{"compound": "Ti(cyclo[CCHCHCHCH])Cp adsorbed on Si/Ti-terminated Ti5Si3(0001)", "method": "optB88-vdW//rev-vdW-DF2", "remark": "the same calculation in rev-vdW-DF2 missed its lab check; the program warned about an electronic state; an adsorbate's ring lies on the surface, and has nearly left its metal", "formation energy (against Ti(s), CH4(g) and H2(g)) [eV]": 7.41}
{"compound": "zircon-type hafnium(IV) silicate", "system": "(Ti_Hf + P_Si) complex, charge -2, spin 1/2, about C1 symmetry, nucleus: Hf with 8 O at 2.10 to 2.30 Å, 3.65 Å from the atom with the most spin", "method": "HSE06", "remark": "hardly checked against measurements for such a metal; the isotropic part lacks core polarization", "isotropic ¹⁷⁷Hf hyperfine coupling a [MHz]": 5.23, "axial ¹⁷⁷Hf hyperfine coupling b (A∥ = a + 2b) [MHz]": 0.37}
{"compound": "Si–Si bond rupture in aqueous medium with OH⁻ as the etching species (silicon represented by the cluster Si(SiH₃)(OH)₂–SiH₃)", "system": "associative pathway, 4 additional explicit waters, etchant concentration 1 mol/L", "method": "r2SCAN-D4/SMD//B3LYP-D4", "remark": "this method missed its lab check; the change with temperature is unreliable", "log10 of the Eyring rate per bond in s⁻¹ (80 °C, 1 mol/L of etchant)": 3.9}
{"compound": "V_O near the a-Al₂O₃/1L-MoS₂ interface", "system": "d = 1.5 Å from interface 1 into a-Al₂O₃, local coordination 3 × Al", "method": "TASK", "remark": "one site in one model; shallow levels aren't counted; includes a wider rearrangement of the stack; a lower structure may be missing", "stable charge across the gap of monolayer MoS2 [e]": 2}
{"compound": "otherwise clean GaN(10-10)", "system": "reaction SiH2Cl2(g) + NH2* → NH(SiH2Cl)* + HCl(g) (exchange with a surface group; the two bonds swap partners) at a surface Ga atom, a neighbouring N bears H, 1.32 nm² cell", "method": "transition-state theory on r2SCAN+rVV10", "remark": "not checked against measurements; a barrierless path may exist; a lower path may exist; the products lie above the transition state", "log10 of the rate of crossing the barrier in s⁻¹ (from the gas at 1 Torr, per free site, 1100 °C)": 4.3, "log10 of the rate constant of crossing the barrier in s⁻¹ (from an intermediate, 700 °C)": 6.6, "log10 of the rate constant of crossing the barrier in s⁻¹ (from an intermediate, 900 °C)": 7.9, "log10 of the rate constant of crossing the barrier in s⁻¹ (from an intermediate, 1100 °C)": 8.9}
{"compound": "hydroxylated monoclinic ZrO2(001), with 7.5 bridging OH per nm²", "system": "band of the bend of OH bonded to two Zr (mixed with the symmetric Zr-O stretch of OH bonded to two Zr; antisymmetric Zr-O stretch of OH bonded to two Zr; the 4th highest in wavenumber of 4 such; one mode per cell) at the reacting site before the step O-H* + SiMe3(NMe2) → O-SiMe3* + HNMe2, 1.1 nm² cell", "method": "r2SCAN+rVV10", "remark": "less sure, as it couples to atoms that were held", "share of the named motion in the band [%]": 58}
{"compound": "α-cristobalite SiO2(101) with 4.9 single silanols per nm²", "system": "band of the antisymmetric Hf-Cl stretch of Cl bonded to Hf (mixed with the torsion of OH bonded to Si; one mode per cell) at the reacting site before the step O-HfCl3* + H → O-HfCl2* + HCl (earlier: HfCl4 binds at O-H and loses Cl as HCl), 1.6 nm² cell", "method": "PBEsol", "remark": "not checked against measurements; less sure, as it couples to atoms that were held", "infrared intensity (per cell, field normal to the surface) [km/mol]": 13}
{"compound": "O vacancy with added H near the HfSiO₄/Si(001) interface", "system": "0.4 Å deep in a-HfSiO₄ from interface 1 (top (001) surface of Si)", "method": "HSE06", "remark": "one site in one model", "net spin moment (charge state +1) [μB]": 0.00, "length of the H atom's shortest bond, to Si (charge state +1) [Å]": 1.540, "intrinsic atomic orbital (IAO) charge of the H atom (charge state +1) [e]": -0.20}